GeMoO4 (P21/c) by r2SCAN+U → compression modulus 244 GPa